First-principles data

[HSE06 ΔSCF on r²SCAN+rVV10 geometries] clean (0001) surface of β-Si3N4, surface Si atom (bonded to 3 N, and to Cl of the adsorbate; 0.3 Å below the adsorbate-free surface's top heavy atom; Si-N 1.61 to 1.75 Å, Si-adsorbate Cl 2.24 Å; one of 2 alike) beside intact adsorbed TaCl5, adsorption density 0.67 nm⁻² (remark: its lab check passed, but had no case like this; the surface is metastable, as it has a lower form; partly dissociated, with a bond stretched by over 18%): core-level Si 2p3/2 binding energy (from the vacuum level of the adsorbate-free surface, calibrated to one measured line) = 107.08 eV, core-level Si 2p3/2 binding-energy shift (relative to the substrate's own line) = 0.27 eV
[r²SCAN] Au self-diffusion along a Σ5 (210)[001] symmetric tilt GB in face-centered cubic Au (remark: this method missed its lab check): activation energy including any defect formation (along [001]) = 0.53 eV, activation energy including any defect formation (along [1-20]) = 0.52 eV
[PBEsol on HSE06 geometries] monoclinic ZrO2 (space group P21/c), Y on Zr's site next to a vacancy of O, charge 0, spin 1/2, on the O site with 3 Zr at a mean 2.09 Å, about C1 symmetry, nucleus: Zr with 6 O at 2.04 to 2.26 Å, with the most spin: net spin on the atom (in its Voronoi cell) = 0.291 electrons
[HSE06-D3(BJ)//r²SCAN+rVV10] fluorinated monoclinic HfO2(-111), with 18.3 F per nm², reaction Hf* + 4 F* + 2 NH3(g) → Hf vacancy + HfF2(NH2)2(g) + 2 HF(g) at a top Hf atom (originally bonded to 6 F; already out on the surface, 6.3 Å from its lattice site), in a rebuilt form of the surface, 1.31 nm² cell (remark: r2SCAN+rVV10 missed its lab check on which materials etch; the surface has many rebuilt forms, and lower ones may exist; the surface is metastable, as it has a lower form): overall reaction energy per atom removed = 4.72 eV
[HSE06 on r²SCAN geometries] amorphous In-Ga-Zn oxide (In:Ga:Zn = 3:2:1), O atom (bonded to 3 In; 3.03 Å from the defect) at an O vacancy (charge 0; the missing O was bonded to 2 In, 1 Ga and 1 Zn; nearest metals In at 1.7 Å, Ga at 1.8 Å, Zn at 2.2 Å, In at 2.4 Å and In at 3.4 Å) (remark: such values missed their lab check; a learned potential made the glass): quadrupole coupling C_Q of ¹⁷O = 5.27 MHz
[r²SCAN+rVV10//rev-vdW-DF2] cyclo[CH(O)CH2CH2CHCHCH2CH2CH]* + * → cyclo[CCH(O)CH2CH2CHCHCH2CH2]* + H* over Ir(100) (remark: not checked against measurements): reaction energy (each species adsorbed separately) = -1.06 eV
[r²SCAN] monoclinic hafnium oxide, N-Ta pair (N_O–Ta_Hf), 3-fold Hf-coordinated O site, mean distance 2.08 Å, total magnetic moment 0 μB for q = +2 and 1 μB for q = +1 (remark: one charge is never the lowest (negative U); one vibration describes it poorly; such values missed their lab check): effective phonon energy (charge +2, along the +2/+1 configuration coordinate) = 61 meV, Huang Rhys factor (charge +1, from the geometry of charge +2) = 94, effective phonon energy (charge +1, along the +2/+1 configuration coordinate) = 38 meV
[DD-PBE0 on HSE06 geometries] zinc-blende gallium phosphide, P-on-Ga antisite defect, charge -1, spin 1/2, about C3v symmetry, nucleus: Ga with 4 P at 2.35 to 2.37 Å, 3.11 Å from the atom with the most spin, mean of 3 alike (remark: the isotropic part lacks core polarization): isotropic ⁶⁹Ga hyperfine coupling a = -16.8 MHz, axial ⁶⁹Ga hyperfine coupling b (A∥ = a + 2b) = -1.36 MHz
[ωB97M-V//r²SCAN+rVV10] InF3 surface with (01-12) orientation, reaction In(tfac)3* → In vacancy + In(tfac)3(g) (tfac = trifluoroacetylacetonate) at a top In atom (originally bonded to 6 F), 1.17 nm² supercell (remark: not checked against measurements; a state may be metastable; crowded by its periodic images): desorption energy of the etch product = 2.71 eV
[r²SCAN+rVV10] metal-ferroelectric-metal stack of (001)-oriented P4mm KNbO3 and Ir(001) electrodes at zero bias, N = 16 cation planes, bottom termination NbO2, top termination KO, fcc Ir electrodes strained into registry with the film, abrupt monodomain model, P up obtained spontaneously from P down, counting from the bottom interface (remark: not checked against measurements): density of states at the Fermi level in cation plane 1 = 0.22 per eV per cation, density of states at the Fermi level in cation plane 2 = 0.0033 per eV per cation, density of states at the Fermi level in cation plane 3 = 0.0052 per eV per cation, density of states at the Fermi level in cation plane 4 = 8.7e-05 per eV per cation, density of states at the Fermi level in cation plane 5 = 0.00044 per eV per cation, density of states at the Fermi level in cation plane 6 = 4.8e-06 per eV per cation
[GGA-PBEsol] Na-doped, O-deficient tetragonal HfO2 (P42/nmc) with Na on 6.25% of cation sites and compensating vacancies on 4.69% of O sites, fully relaxed Hf30Na2O61 supercell, one special quasi-random structure (remark: the same calculation in r2SCAN+rVV10 missed its lab check; the tetragonal cell is distorted, and is tetragonal only on average): mean static permittivity (at fixed strain) = 27.3, lowest principal static permittivity (at fixed strain) = 23.8, middle principal static permittivity (at fixed strain) = 25.0, highest principal static permittivity (at fixed strain) = 33.0
[ωB97M-V/SMD//B3LYP-D4] first transition state in the aqueous cleavage of the Hf-O bond of Hf(OH)3-OZr(OH)3 (a cluster model of doped or mixed HfO2) by H2O2 (keeping its O-O bond), 3 further explicit waters, etchant at 1 mol/L, a path on which the metal first binds the new group; at this point: Hf-O forms: Hf-O Wiberg bond order (bond to the leaving group) = 0.52, Hf-O Wiberg bond order (forming bond) = 0.09
[optB86b-vdW on r²SCAN geometries] Ti (titanium) (space group #194), Li dissolved (remark: the same calculation in r2SCAN missed its lab check; this route is in doubt): equilibrium activation energy of diffusion as an interstitial, from its most stable site = 2.01 eV
[HSE] O vacancy with added H near the amorphous ZrO2/amorphous Al2O3 interface, z = 1.8 Å into amorphous ZrO2, with z = 0 at interface 1 (remark: one site in one model; the passivant doesn't stay bonded at the defect; its depth differs with its charge; this method missed its lab check): transition level above valence band of amorphous ZrO2 (+3/+1) = 2.96 eV
[r²SCAN on r²SCAN+rVV10 geometries] adsorbate-free W(110), surface W atom (bonded to 10 W, and to Si of the adsorbate; level with the adsorbate-free surface's top heavy atom) beside intact adsorbed SiH2Cl2, adsorption density 0.88 nm⁻² (remark: at best metastable, as a reacted form is lower): Bader charge of W (ground state) = 0.06 e, Bader charge of W (with the core hole, counting its charge) = -0.54 e
[harmonic transition-state theory on RPBE//rev-vdW-DF2] elementary step HCHO(ad) → CH2(ad) + O(ad) on acac-modified Rh(111) (ligand density 1.9 nm⁻²), 1.57 nm² cell, acac: acetylacetonate: log10 of the forward rate constant in s⁻¹ (200 °C) = 1.4, log10 of the forward rate constant in s⁻¹ (300 °C) = 3.5, log10 of the forward rate constant in s⁻¹ (400 °C) = 4.9, log10 of the backward rate constant in s⁻¹ (300 °C, per site at unit coverages) = 3.6
[rev-vdW-DF2] CH2C(C)CH2 adsorbed on Al-terminated Ni2Al3(10-11) (remark: this method missed its lab check): formation energy (against CH4(g) and H2(g)) = 3.39 eV
[BEEF-vdW on rescaled rev-vdW-DF2 geometries] N/NiAl(100) with Al termination, N present as an atomic layer, N areal density 4.5 atoms nm⁻² (remark: the same calculation in rev-vdW-DF2 missed its lab check on pure metals; the clean slab may be magnetic): mean adsorption energy per N atom (N taken from gaseous NH3 minus 3/2 H2, negative if exothermic) = -0.37 eV
[r²SCAN] a-In–Ga–Zn–O with cation ratio In:Ga:Zn = 5:1:3, O atom (bonded to 3 In and 1 Zn; 3.20 Å from the defect) at an O vacancy (charge 0; the missing O was bonded to 2 In and 2 Zn; nearest metals Zn at 1.5 Å, In at 1.9 Å, In at 2.0 Å, Zn at 2.9 Å and Zn at 3.5 Å) (remark: not checked against measurements; a learned potential made the glass; the structure isn't a minimum in HSE06; with the core hole its sign may differ): initial-state O 1s binding-energy shift (relative to its element's mean in the defect-free film) = 0.05 eV, initial-state O 1s binding-energy shift (relative to the same atom without the defect) = -0.05 eV
[spin-polarized r²SCAN+rVV10 on geometries relaxed without spin] ferroelectric Pca2_1 Hf0.5Zr0.5O2(001) film sandwiched between Ta-terminated TaN(111) electrodes under short-circuit conditions, film: 8 cation layers of ordered alloy, electrodes: rock-salt TaN strained to film, model: abrupt and single-domain, P reference: cubic fluorite, top interface: 1/2 N added per outermost cation, P direction: away from top (remark: not checked against measurements; an electrode reconstructed; an electrode reconstructed in the reference capacitor; includes any change in the interface's reconstruction): energy change from the stoichiometric interface (relative to N2 at 0 K, uncorrected) = -4.16 eV per N added
[RPBE//rev-vdW-DF2] reaction Ru(C6H6)(chd)* → Ru(cyclo[CH2CHCHCHCHCH])(C6H6)* + H* on Ru(10-15) precovered with 1.2 chd per nm², 1.69 nm² cell, chd: 1,3-cyclohexadiene (remark: DFT didn't follow the whole path; the clean surface's value is doubtful): energy of the transition state less that on the clean surface, both relative to the gas = 0.78 eV
[r²SCAN on HSE06 geometries] wurtzite GaN (space group P63mc), Mo on Ga's site, charge +1, spin 1, about C3v symmetry, nucleus: Ga with 4 N at 1.93 to 1.98 Å, 3.24 Å from the atom with the most spin, mean of 6 alike: quadrupole coupling eQVzz/h of ⁶⁹Ga = 13.2 MHz, net spin on the atom (in its Voronoi cell) = 0.013 electrons
[r²SCAN+rVV10] bare GaAs(001)-β2(2×4), neutral Bi atom on As's site, 2.55 nm² supercell (remark: this method missed its lab check): segregation energy from the seventh atomic layer to the top atomic layer (negative if favourable) = -1.03 eV, segregation energy from the seventh atomic layer to the third atomic layer (a fourfold site) (negative if favourable) = -0.45 eV, segregation energy from the seventh atomic layer to the third atomic layer (a threefold site next to one anion) (negative if favourable) = -1.07 eV, segregation energy from the seventh atomic layer to the fifth atomic layer (negative if favourable) = -0.22 eV
[HSE] H at an O vacancy site in amorphous In Hf oxide with In and Hf in the atomic ratio 5:1, per-site values, averaged (remark: a learned potential made the glass; not checked against measurements; in r2SCAN it would probably ionise first at some sites): lowest single-hop barrier (charge +1, from H on metal to a hydroxyl) = 1.23 eV, lowest single-hop barrier (charge +1, H moves among the metals) = 1.19 eV